CsY2TlS4 (P-6m2, No. 187), in the CsY2TlSe4 lattice by SG4 → computed minimum direct band gap 2.452 eV
AlSnO3 (P-31m, No. 162) by GGA-PBEsol → harmonic mean of the directional hole effective masses 0.482 mₑ, G_Hill 46.38 GPa, polycrystalline Young's modulus (Hill) 121.8 GPa, single-crystal elastic constant C11 236.6 GPa, single-crystal elastic constant C12 77.86 GPa
MnIn2 (P4/mmm, No. 123) by RPA@PBEsol (remark: doubtful: it includes the strain energy of another functional's geometry) → enthalpy of formation 0.1 eV atom⁻¹
tetragonal BiOBr (P4/nmm, No. 129), (001)-plane biaxial strain: -1.5% by LDA → optical transition energy (median) 5.348 eV, harmonic mean of the directional hole effective masses 1.079 mₑ
Mg3MnO4 (Cmmm), on the lattice of Mg3CuO4 by HSE06+BSE → binding energy of the first direct exciton 0.513 eV, refractive index at 589 nm including excitonic effects 1.775
CaGeTe2 (P4/mmm, No. 123) by r2SCAN+SOC → m_e* 0.08 mₑ
BaYSe2F (P4/mmm, No. 123) by HSE → average volume per atom 27 Å³/atom
NiCuAl2 (Imm2) by MS-PBEl → average volume per atom 13 Å³/atom
Co6Zn3Al2Ga (Cmmm) by r²SCAN → density 8.216 g/cc, average nearest-neighbor distance 2.439 Å, unit-cell parameter a 4.000 Å, lattice parameter b 12.00 Å, c-axis length 5.671 Å, mean Co-site bond distance (CN = 8) 2.452 Å
FeNi3 (I4/mmm, No. 139) by LDA → near-Fermi-level density of states (DOS, window half-width ≈ 0.2 eV) 1.003 states/eV per atom, average electron speed at the Fermi level 2.375 10⁵ m/s, degree of spin polarisation around E_F -62.64 %, largest atomic spin magnetic moment 2.649 μB, E_MAE (easy axis > 0) -0.053 meV/atom, MAE per unit volume (positive for easy-axis anisotropy) -0.831 MJ/m³; vs lab value: FeNi3 (Cu3Au type, Pm-3m): ordered moment = 2.99 μB (for Fe, ordered state); FeNi3 (Pm-3m): magnetic anisotropy constant = -0.0025 MJ/m³ (slowly cooled, ordered)
AgBC4N4 (P-43m, No. 215) by HSE → m_e* 2.37 mₑ
CdMoF6 (P6_3/mmc, No. 194) by TM (remark: doubtful: it includes the strain energy of another functional's geometry) → enthalpy of formation -2.1 eV atom⁻¹
ZrNb2C2 (Immm, No. 71) by SCAN+rVV10 → near-Fermi-level density of states (DOS, window half-width ≈ 0.2 eV) 0.297 states/eV per atom
MoFe5 (P-62m) by MACE-MPA-0 (machine-learned potential) → average volume per atom 12 Å³/atom
In2Ga3As2Bi3 (Imm2), -1.5% biaxial strain in the (001) plane by r²SCAN → distance from indium to the furthest atom in its first coordination sphere 2.865 Å, strain perpendicular to the (001) plane 1.521 %
PdAuAl2 (P-3m1, No. 164) by r²SCAN → near-Fermi-level density of states (DOS, window half-width ≈ 0.4 eV) 0.402 states/eV per atom